* Si(100)-(2×1), with one OH and one H on each dimer, and every OH on the same side of the row versus amorphous SiO2 with 4.1 OH per nm², initial uptake of (cyclopentadienyl)tris(dimethylamido)hafnium with no inhibitor, precursor at 10 Pa: transition-state theory on ωB97M-V//r2SCAN+rVV10 (no better than guessing on published processes) (remark: r2SCAN+rVV10 missed its lab check on sticking probabilities; first steps on ideal surfaces, not a film's selectivity; one patch of a glass that a learned potential made; the slab has a lower form; this approach missed its lab check on selectivity) common logarithm of the uptake-rate ratio hydroxylated Si/SiO<sub>2</sub> at 150 °C 0.0, common logarithm of the uptake-rate ratio hydroxylated Si/SiO<sub>2</sub> at 250 °C 0.0, common logarithm of the uptake-rate ratio hydroxylated Si/SiO<sub>2</sub> at 350 °C -0.2